rev-vdW-DF2 gives Ti substituting for one Co atom at a depth of 0.1 Å in Co/Si-terminated CoSi(100) (remark: this method missed its lab check on pure metals) a segregation energy E$_{seg}$ with respect to the same type of site at a depth of 4.3 Å (negative if this site is favoured) of -1.04 eV.
PBEsol on r²SCAN geometries gives substitutional Sb on the N site at the (10-10) IDB* in GaN (gallium nitride) [P6$_{3}$mc] (in the q = 0 charge state) (remark: not checked against measurements) a segregation energy at the site closest to the fault plane (negative = bound) of 0.149 eV and a segregation energy at the lowest-energy site near the fault (negative = bound) of -0.041 eV.
PBEsol on r²SCAN geometries gives Zr replacing Ru at the I$_{2}$ fault, (0001) plane, in Ru (ruthenium) [P6$_{3}$/mmc] (remark: not checked against measurements) a segregation energy at the site closest to the fault plane (negative = bound) of -0.559 eV.
DFT-r2SCAN gives W on Cu's site at the top of the slip by 1/2[1-10] on (110) in Cu [Fm-3m] (remark: not checked against measurements) a segregation energy at the site closest to the fault plane (negative = bound) of 0.161 eV and a segregation energy at the lowest-energy site near the fault (negative = bound) of -0.074 eV.
RPBE on r²SCAN geometries predicts that Ir substituting for Mo at the unstable stacking fault for 1/2[11-1] slip on (112) in Mo (molybdenum) [Im-3m] (remark: not checked against measurements) has a segregation energy at the site closest to the fault plane (negative = bound) of -0.883 eV.
HSE06 on r²SCAN geometries gives As on P's site at the coherent twin boundary on (111) in InP [F-43m] (a rotation twin, charge 0) (remark: not checked against measurements) a segregation energy at the site closest to the fault plane (negative = bound) of -0.001 eV.
BEEF-vdW on rescaled rev-vdW-DF2 geometries gives the N_Ni defect 1.4 Å beneath the Al-terminated (100) surface of NiAl (N displaced from the lattice site after relaxation) (remark: the same calculation in rev-vdW-DF2 missed its lab check on pure metals) a segregation energy E$_{seg}$ with respect to the same type of site at a depth of 4.3 Å (negative if this site is favoured) of -2.38 eV.
DFT-r2SCAN predicts that Ge replacing Zr at the I$_{2}$ fault, (0001) plane, in Zr (zirconium) [P6$_{3}$/mmc] (remark: not checked against measurements) has a segregation energy at the site closest to the fault plane (negative = bound) of -0.389 eV.
RPBE on rescaled rev-vdW-DF2 geometries predicts that the Si-terminated IrSi(011) slab with one Mg atom substituted for Si in its uppermost atomic plane (cell edges b₀ < a₀ < c₀) (remark: the same calculation in rev-vdW-DF2 missed its lab check on pure metals; reference state: a whole plane shifted sideways, so it may depend on the slab's size) has a segregation energy E$_{seg}$ with respect to the same type of site at a depth of 4.5 Å (negative if this site is favoured) of -1.09 eV.
HSE06 on r²SCAN geometries (VASP) gives B on Si's site at the quadruple Shockley stacking fault (4,4) on (0001) in SiC [P63mc] (4H polytype, Zhdanov numbers counted towards the Si face, charge -1) (remark: not checked against measurements; uncertain by about 0.01 eV from the potential step across the fault) a segregation energy (on the site nearest the fault plane, negative if bound, from the bulk's hexagonal site, from the side of the polar fault on which the guest's energy is lower) of 0.130 eV and a segregation energy (on the lowest site near the fault, negative if bound, from the bulk's hexagonal site, from the side of the polar fault on which the guest's energy is lower) of 0.109 eV.
PBEsol on r²SCAN geometries predicts that Bi substituting for Ir at the unstable stacking fault for 1/6[11-2] slip on (111) in Ir (iridium) [Fm-3m] (remark: not checked against measurements) has a segregation energy at the site closest to the fault plane (negative = bound) of -0.553 eV.
DFT-r2SCAN predicts that Bi on As's site at the antiphase boundary on (110) in AlAs [F-43m] (after sliding sideways from the ideal structure, charge 0) (remark: not checked against measurements; the reference site may not be converged) has a segregation energy at the site closest to the fault plane (negative = bound) of -0.463 eV.